First-principles data

r2SCAN meta-GGA predicts that Y2CoP in P21/m has a plasma frequency of 1.17 eV, a rms Fermi velocity of 1.82 ×10⁵ m/s, a resistivity times mean free path of 74.3 ×10⁻¹⁶ Ω m², a lowest plasma frequency of 1.05 eV, a highest plasma frequency of 1.34 eV and a resistivity times mean free path along best axis of 59.1 ×10⁻¹⁶ Ω m².
r2SCAN meta-GGA gives Ni6InSi in P4/mmm a plasma frequency of 2.61 eV, a rms Fermi velocity of 2.56 ×10⁵ m/s, a resistivity times mean free path of 21.5 ×10⁻¹⁶ Ω m², a lowest plasma frequency of 2.29 eV, a highest plasma frequency of 2.75 eV and a resistivity times mean free path along best axis of 18.4 ×10⁻¹⁶ Ω m².